{"formula": "Ge", "sg": "Ia-3", "xc": "DFT (PBE)", "N(E) within ~0.2 eV of E_F [states/eV per atom]": 0.199, "ΔE relative to P63/mmc [meV atom⁻¹]": 127.8}
{"formula": "NbSn2S3Se3", "sg": "P3m1", "xc": "DFT (PBE)", "N(E) within ~0.2 eV of E_F [states/eV per atom]": 0.258}